DFT results

[HSE] Pt4SeS3 in I-42m: energy of mixing from PtS and PtSe in the P42/mmc structure = 16.59 meV/atom
[r²SCAN] Pt4Se3S in I-42m (remark: doubtful: the cell and its end members may not have kept one structure): energy of mixing from PtS and PtSe in the P42/mmc structure = 14.72 meV/atom